Computed values

Crystal, Space group, Method, Calculated bandgap energy [eV], measured
zinc-blende mercuric telluride, -, HISS, 0.23, "band gap 0.0 eV (zincblende, 298 K, zero-gap, direct)"
Ba2La2Cu2S4TeSe, Amm2, DFT-HSE06, 1.78, -